Calculated properties

Task: estimate the r2SCAN meta-GGA result for InNi$_2$Mg$_2$ (Immm).
Answer: wavelength (dip in reflectance) 440 nm and reflectance (dip in reflectance) 47 %

Task: estimate the r2SCAN meta-GGA result for RhCs$_3$F$_7$ (P4/mbm).
Answer: field gradient Vzz (Rh) -24.1 ×10²¹ V/m² and field gradient's asymmetry (Rh) 0.02

Task: estimate the r2SCAN meta-GGA result for Ga$_2$Mo$_2$C (P6$_3$/mmc).
Answer: unscreened plasma energy of free electrons 3.55 eV, least unscreened plasma energy over polarisations 1.38 eV, lowest plasmon 19.10 eV, sunlight absorbed by an opaque piece 46 %, daylight through a 10 nm film 17 % and width of hyperbolic range 0.26 eV

Task: estimate the r2SCAN+rVV10 result for C$_7$H$_3$Cl$_2$NO$_4$ (P$\bar{1}$).
Answer: bulk modulus 15 GPa

Q: What does r2SCAN+rVV10 give for Ag$_2$SrSiSe$_4$ (I222)?
A: The mean electron effective mass is 0.23 electron masses.

Q: What does r2SCAN meta-GGA give for Nb4GeB2P (P-6m2)?
A: The absorption of a small sphere in water (400 to 700 nm) is 12 μm²/μm³ and the absorption of a small sphere in water (700 to 1350 nm) is 4.1 μm²/μm³.

Task: estimate the r2SCAN+rVV10 result for ScYSbTe (R3m).
Answer: interband ε2 (3 eV) 9.9 and interband ε2 (5 eV) 8.0

Q: What does r2SCAN+rVV10 give for In$_2$ZnPo$_4$ (I$\bar{4}$)?
A: The formation energy is -0.29 eV per atom.